First-principles data

- short-circuited Ru(0001)/Hf0.5Zr0.5O2(111)/Ru(0001) capacitor with a polar Pca2_1 film, 6 cation planes thick, ordered alloy, hcp Ru strained to fit the film, abrupt single-domain model, polarization counted from cubic fluorite, with Ta in place of all the outermost cations and 1/2 O added for each outermost cation at its top interface, polarized toward the top interface: PBEsol with a finer k-mesh on r²SCAN+rVV10 geometries (remark: the same calculation in HSE06 missed its lab check; the film became distorted at an interface) n-type Schottky barrier with polarisation pointing away from the interface 1.47 eV, electron Schottky barrier height with polarization pointing toward the interface 1.12 eV, hole barrier Φ_h at the interface with negative bound polarization charge 2.54 eV, hole Schottky barrier height with polarization pointing toward the interface 2.88 eV
- short-circuited thin-film capacitor of (001)-oriented P4mm PbTiO3 contacted by the SrO planes of two SrMoO3(001) electrodes, 17 cation planes thick, ending in TiO2, cubic perovskite SrMoO3 strained to fit the film, abrupt single-domain model: PBEsol with a finer k-mesh on r²SCAN+rVV10 geometries (remark: the same calculation in HSE06 missed its lab check; sensitive to the k-mesh; carriers spilled into the film in r2SCAN+rVV10, so barriers and fields reflect a pinned band edge, not the interface) n-type Schottky barrier with polarisation pointing away from the interface 0.54 eV, electron Schottky barrier height with polarization pointing toward the interface -0.57 eV, hole barrier Φ_h at the interface with negative bound polarization charge 1.07 eV, hole Schottky barrier height with polarization pointing toward the interface 2.18 eV
- short-circuited Pt/PbTiO3/Pt heterostructure (tetragonal P4mm film, all layers (001)-oriented), 17 cation planes thick, ending in TiO2, fcc Pt strained to fit the film, abrupt single-domain model, with Zr in place of all the outermost cations at its top interface, polarized toward the top interface: PBEsol with a finer k-mesh on r²SCAN+rVV10 geometries (remark: the same calculation in HSE06 missed its lab check; a band edge is near the Fermi level in r2SCAN+rVV10, so carriers may spill into the film) n-type Schottky barrier with polarisation pointing away from the interface 0.86 eV, electron Schottky barrier height with polarization pointing toward the interface 1.50 eV, hole barrier Φ_h at the interface with negative bound polarization charge 0.86 eV, hole Schottky barrier height with polarization pointing toward the interface 0.22 eV
- short-circuited Mo(110)/Hf0.5Zr0.5O2(001)/Mo(110) capacitor with a polar Pca2_1 film, 8 cation planes thick, ordered alloy, bcc Mo strained to fit the film, abrupt single-domain model, polarization counted from cubic fluorite, with Ta in place of all the outermost cations and 1/2 O added for each outermost cation at its top interface, polarized toward the top interface: HSE06 band edges on the r²SCAN+rVV10 line-up (remark: this method missed its lab check) n-type Schottky barrier with polarisation pointing away from the interface 2.06 eV, electron Schottky barrier height with polarization pointing toward the interface 1.66 eV, hole barrier Φ_h at the interface with negative bound polarization charge 3.70 eV, hole Schottky barrier height with polarization pointing toward the interface 4.10 eV
- short-circuited thin-film capacitor of (001)-oriented P4mm BaTiO3 contacted by the NiO2 planes of two LaNiO3(001) electrodes, 17 cation planes thick, ending in BaO, cubic perovskite LaNiO3 strained to fit the film, abrupt single-domain model: PBEsol with a finer k-mesh on r²SCAN+rVV10 geometries (remark: the same calculation in HSE06 missed its lab check; sensitive to spin; a band edge is near the Fermi level in r2SCAN+rVV10, so carriers may spill into the film) n-type Schottky barrier with polarisation pointing away from the interface 1.68 eV, electron Schottky barrier height with polarization pointing toward the interface 1.11 eV, hole barrier Φ_h at the interface with negative bound polarization charge 0.13 eV, hole Schottky barrier height with polarization pointing toward the interface 0.69 eV
- a shorted capacitor of polar (Pca21) ZrO2 (111) between W(111) electrodes, 6 cation planes thick, bcc W strained to fit the film, abrupt single-domain model, polarization counted from cubic fluorite: HSE06 band edges on the r²SCAN+rVV10 line-up (remark: this method missed its lab check; the electrode is strained by up to 7.2%) n-type Schottky barrier with polarisation pointing away from the interface 1.26 eV, electron Schottky barrier height with polarization pointing toward the interface 1.43 eV, hole barrier Φ_h at the interface with negative bound polarization charge 4.30 eV, hole Schottky barrier height with polarization pointing toward the interface 4.14 eV
- a shorted capacitor of wurtzite ZnO (0001) between Ru(0001) electrodes, 8 cation planes thick, hcp Ru strained to fit the film, abrupt single-domain model: HSE06 band edges on the r²SCAN+rVV10 line-up (remark: this method missed its lab check; carriers spilled into the film in r2SCAN+rVV10, so barriers and fields reflect a pinned band edge, not the interface) n-type Schottky barrier with polarisation pointing away from the interface -0.30 eV, electron Schottky barrier height with polarization pointing toward the interface 0.77 eV, hole barrier Φ_h at the interface with negative bound polarization charge 2.85 eV, hole Schottky barrier height with polarization pointing toward the interface 1.78 eV
- short-circuited Ti(0001)/HfO2(001)/Ti(0001) capacitor with a polar Pca2_1 film, 8 cation planes thick, hcp Ti strained to fit the film, abrupt single-domain model, polarization counted from cubic fluorite: RPBE on r²SCAN+rVV10 geometries (remark: the same calculation in HSE06 missed its lab check) n-type Schottky barrier with polarisation pointing away from the interface 1.04 eV, electron Schottky barrier height with polarization pointing toward the interface 0.77 eV, hole barrier Φ_h at the interface with negative bound polarization charge 3.51 eV, hole Schottky barrier height with polarization pointing toward the interface 3.78 eV
- short-circuited W(110)/Hf0.5Zr0.5O2(001)/W(110) capacitor with a polar Pca2_1 film, 8 cation planes thick, ordered alloy, at -2% biaxial strain, bcc W strained to fit the film, abrupt single-domain model, polarization counted from cubic fluorite: r²SCAN+rVV10 (remark: the same calculation in HSE06 missed its lab check) n-type Schottky barrier with polarisation pointing away from the interface 1.68 eV, electron Schottky barrier height with polarization pointing toward the interface 1.92 eV, hole barrier Φ_h at the interface with negative bound polarization charge 2.93 eV, hole Schottky barrier height with polarization pointing toward the interface 2.69 eV
- short-circuited Ni(111)/ZrO2(111)/Ni(111) capacitor with the film in the ferroelectric Pca2_1 phase, 6 cation planes thick, fcc Ni strained to fit the film, abrupt single-domain model, polarization counted from cubic fluorite: HSE06 band edges on the r²SCAN+rVV10 line-up (remark: this method missed its lab check) n-type Schottky barrier with polarisation pointing away from the interface 1.79 eV, electron Schottky barrier height with polarization pointing toward the interface 1.90 eV, hole barrier Φ_h at the interface with negative bound polarization charge 3.73 eV, hole Schottky barrier height with polarization pointing toward the interface 3.62 eV
- a shorted capacitor of polar (Pca21) Hf0.5Zr0.5O2 (001) between Ti-ended TiN(111) electrodes, 8 cation planes thick, ordered alloy, rock-salt TiN strained to fit the film, abrupt single-domain model, polarization counted from cubic fluorite, with 1 O added for each outermost cation at its top interface, polarized toward the top interface: spin-polarized r²SCAN+rVV10 on geometries relaxed without spin (remark: the same calculation in HSE06 missed its lab check; a band edge is near the Fermi level in r2SCAN+rVV10, so carriers may spill into the film) n-type Schottky barrier with polarisation pointing away from the interface 0.81 eV, electron Schottky barrier height with polarization pointing toward the interface 0.28 eV, hole barrier Φ_h at the interface with negative bound polarization charge 3.81 eV, hole Schottky barrier height with polarization pointing toward the interface 4.33 eV
- FE HfO2(111) (Pca2_1) between V-terminated VN(111) plates with no voltage across them, 6 cation planes thick, rock-salt VN strained to fit the film, abrupt single-domain model, polarization counted from cubic fluorite: HSE06 band edges on the r²SCAN+rVV10 line-up (remark: this method missed its lab check; the electrode is strained by up to 7.3%; an electrode reconstructed) n-type Schottky barrier with polarisation pointing away from the interface 1.78 eV, electron Schottky barrier height with polarization pointing toward the interface 1.94 eV, hole barrier Φ_h at the interface with negative bound polarization charge 4.35 eV, hole Schottky barrier height with polarization pointing toward the interface 4.18 eV